{"formula": "Co2Pt3PdNi2", "sg": "Pmm2", "case": "-3% biaxial strain in the (100) plane", "xc": "EAM (force field)", "E(ε) − E(0) [meV per atom]": 14.06, "mean in-plane stress σ∥ (positive = tensile) [GPa]": -6.238}
{"formula": "ZnBi2O6", "sg": "P4_2/mnm", "case": "+2% (001) biaxial strain", "xc": "LAK", "theoretical energy band gap [eV]": 0.00, "experimental value": "ZnBi2O6 (P42/mnm): band gap 1.8 eV (approximate, n-type conductor)"}
{"formula": "In2Ga3N5", "sg": "C2", "xc": "PBEsol", "hole effective mass mh* harmonically averaged over directions [m0]": 0.201}
{"formula": "In2AlAs2Sb", "sg": "P3m1", "xc": "r²SCAN", "lowest zone-centre optic mode frequency (negative when imaginary) [1/cm]": 34.91}
{"formula": "defect chalcopyrite ZnGa2S4", "sg": "I-4", "case": "-2% (001) biaxial strain", "xc": "PBEsol", "theoretical energy band gap [eV]": 2.24}
{"formula": "Ga2AlP3", "sg": "P3m1", "xc": "PBEsol", "cell volume per atom [Å³ per atom]": 20.2}
{"formula": "AgAuCuSn", "sg": "P3m1", "case": "-2% (0001) biaxial strain", "xc": "r²SCAN", "lattice strain Δd/d0 of the (0001) planes [%]": 2.136}
{"formula": "Co2PdPtCu4", "sg": "P4mm", "case": "15 GPa", "xc": "WC", "net spin moment [μ_B/atom]": 0.46}